Computed values

r2SCAN+rVV10 predicts that the reaction CoCp(CO)2 → Co(CO)2* + C5H5* (CoCp(CO)2 = dicarbonyl(cyclopentadienyl)cobalt) at a full inhibitor layer of acetylacetone (enol) (bound by Hacac → C5H7O2* + ½ H2; 2.7 per nm²) on Co(0001) (clean surface) (slab cell with a surface area of 1.47 nm²) (remark: an unconfirmed saddle; the inhibitors move aside, over an unknown barrier) has a shortest of 6 reacting Co–C distances in the TS geometry of 2.82 Å, a reacting Co-C distance at the transition state, longest of 6 of 4.47 Å and a transition-state Co–Co distance between the reacting atoms of 2.60 Å.